Compound; Symmetry; Functional; Result
La2Mg3In4; Cmce; r2SCAN; "plasma energy 2.83 eV; √⟨v_F²⟩ 4.03 ×10⁵ m/s; ρ0λ product 26.7 ×10⁻¹⁶ Ω m²; minimum plasma energy ħω_p 2.47 eV; maximum Drude plasma frequency 3.08 eV; ρ × λ (best axis) 22.5 ×10⁻¹⁶ Ω m²"
Ca3Pd4Bi8; Pbam; r2SCAN+rVV10; "unscreened Drude plasma frequency ħω_p 3.33 eV; lowest bare plasma energy over all polarisations 2.49 eV; lowest plasmon energy ħω_pl 13.80 eV; LSPR quality factor −ε′/ε″ (λ = 633 nm) 0.40; solar absorptance of an opaque sample 38 %; luminous transmittance of a 10 nm thick film 28 %"
Pd₇Au; Fm3̄m, no. 225; r2SCAN; density of states at the Fermi energy 1.23 per eV per atom
La₂Ni₂Al; Immm, no. 71; r2SCAN; "interband ε2 at 0.5 eV 64; interband ε2 at 0.75 eV 52; interband ε2 at 1 eV 40; interband ε2 at 1.25 eV 33; interband ε2 at 1.5 eV 29; interband ε2 at 2 eV 22"